Pd4Se in P-421c, +1.2% uniaxial strain along [001] | OFR2 | density of electronic states g(E) within roughly 0.2 eV on either side of the Fermi level: 0.474 states/eV per atom | total energy per atom referenced to zero strain: 0.377 meV per atom | uniaxial stress (tension positive): 0.818 GPa
Fe$_3$Mn in P6$_3$/mmc | hybrid DFT (HSE06) | density of electronic states g(E) within roughly 0.2 eV on either side of the Fermi level: 0.450 states/eV per atom | spin polarisation near the Fermi level: -44.01 % | highest spin magnetic moment among all atomic sites: 4.117 μB
SnZnZrAg in Pmmm | SOGGA | density of electronic states g(E) within roughly 0.2 eV on either side of the Fermi level: 0.334 states/eV per atom | average Fermi velocity: 6.488 10⁵ m/s
MoSSe in P2$_1$/m | DFT (LDA) | density of electronic states g(E) within roughly 0.2 eV on either side of the Fermi level: 0.259 states/eV per atom
FeTi$_3$Co$_4$ in Im$\bar{3}$m, on the lattice of Co4Mn3Fe | DFT-PBEsol | density of electronic states g(E) within roughly 0.2 eV on either side of the Fermi level: 1.330 states/eV per atom | spin polarisation near the Fermi level: -53.02 % | highest spin magnetic moment among all atomic sites: 2.252 μB
SnSTe in C2/m, +1.6% biaxial strain in the (100) plane | rev-vdW-DF2 | density of electronic states g(E) within roughly 0.2 eV on either side of the Fermi level: 0.356 states/eV per atom | total energy per atom referenced to zero strain: 3.561 meV per atom | average in-plane normal stress (+ tensile, − compressive): 1.079 GPa
IrW$_2$Ta$_2$ in I4/mmm | r2SCAN+rVV10 | density of electronic states g(E) within roughly 0.2 eV on either side of the Fermi level: 0.718 states/eV per atom
ferrous sulfide in P4/nmm, +2% uniaxial strain along [100] | HISS | density of electronic states g(E) within roughly 0.2 eV on either side of the Fermi level: 0.286 states/eV per atom | average Fermi velocity: 4.894 10⁵ m/s
aluminum monotelluride in Fm$\bar{3}$m | DFT (r2SCAN) | density of electronic states g(E) within roughly 0.2 eV on either side of the Fermi level: 0.434 states/eV per atom | average Fermi velocity: 9.912 10⁵ m/s
CaAuAs in I41md | hybrid DFT (HSE06) | density of electronic states g(E) within roughly 0.2 eV on either side of the Fermi level: 0.194 states/eV per atom
Ga$_2$Ru$_3$Mn in P$\bar{3}$m1, on the lattice of MnNi3Ga2 | WC | density of electronic states g(E) within roughly 0.2 eV on either side of the Fermi level: 0.527 states/eV per atom | spin polarisation near the Fermi level: 14.52 % | highest spin magnetic moment among all atomic sites: 2.373 μB
PtCuIr$_2$ in Fm$\bar{3}$m | DFT (r2SCAN) | density of electronic states g(E) within roughly 0.2 eV on either side of the Fermi level: 1.165 states/eV per atom | average Fermi velocity: 2.457 10⁵ m/s